| Formula | Symmetry | System | Theory | Remark | A_iso(⁶⁹Ga) [MHz] | b(⁶⁹Ga) (axial hf term, A∥ = a + 2b) [MHz] |
|---|---|---|---|---|---|---|
| gallium(III) nitride (GaN) | - | Li(Ga)-V(N), charge 0, spin 1/2, about Cs symmetry, nucleus: Ga with 3 N at 1.89 to 1.90 Å, 3.47 Å from the atom with the most spin | HSE06 hybrid DFT | this charge is never the stable one; the isotropic part lacks core polarization | 54.3 | 27.7 |
| zinc-blende GaAs | F-43m | interstitial W, charge +1, spin 1/2, about C3v symmetry, nucleus: Ga with 4 As at 2.37 to 2.48 Å and 1 W at 2.74 Å, 2.74 Å from the atom with the most spin | DD-PBE0 on HSE06 geometries | the isotropic part lacks core polarization | -92.8 | 2.55 |
| alpha-quartz SiO2 | P3221 | As on Si's site next to Ga on Si's site, charge -1, spin 1/2, about C1 symmetry, nucleus: Ga with 4 O at 1.80 to 1.82 Å, part of the defect, 3.25 Å from the atom with the most spin | r²SCAN on HSE06 geometries | this charge is never the stable one; the isotropic part lacks core polarization; in a test radical the isotropic part was over 25% off the all-electron value | 72.1 | 3.49 |
| β-gallium(III) oxide | - | Ge(Ga)-Zn(Ga), charge +1, spin 1/2, on the Ga site with 4 O at a mean 1.84 Å and the Ga site with 4 O at a mean 1.84 Å, about C1 symmetry, nucleus: Ga with 4 O at 1.82 to 1.87 Å, 3.23 Å from the atom with the most spin | r²SCAN on HSE06 geometries | the isotropic part lacks core polarization; in a test radical the isotropic part was over 25% off the all-electron value | -31.4 | 0.72 |
| rutile stannic oxide | - | Ga(Sn)-Nb(Sn), charge +1, spin 1/2, about Cs symmetry, nucleus: Ga with 5 O at 1.91 to 2.17 Å, part of the defect, 2.17 Å from the atom with the most spin | DD-PBE0 on HSE06 geometries | the isotropic part lacks core polarization | -33.9 | 0.85 |
| IGZO (InGaZnO₄) | P2/m, No. 10 | Li(Zn)-Mg(Zn), Ga and Zn ordered in rows, charge +1, spin 1, about Cs symmetry, nucleus: Ga with 4 O at 1.84 to 1.87 Å, 2.67 Å from the atom with the most spin, mean of 2 alike | PBEsol on HSE06 geometries | the isotropic part lacks core polarization | -11.7 | 0.18 |
| HZO (HfZrO₄) | Pc, No. 7 | Ga(Hf)-Ga(Hf), polar orthorhombic phase, Hf and Zr in alternate (001) planes, charge -1, spin 1/2, about C1 symmetry, nucleus: Ga with 6 O at 1.90 to 2.16 Å, part of the defect, 1.9 Å from the atom with the most spin | PBEsol on HSE06 geometries | this charge is never the stable one; the isotropic part lacks core polarization | -91.3 | 0.97 |
| gallium(III) phosphide (GaP) | - | Cd(Ga)-V(P), charge +1, spin 1/2, about Cs symmetry, nucleus: Ga with 3 P at 2.31 to 2.32 Å, 4.3 Å from the atom with the most spin | r²SCAN on HSE06 geometries | this charge is never the stable one; the isotropic part lacks core polarization; in a test radical the isotropic part was over 25% off the all-electron value | 33.5 | 24.7 |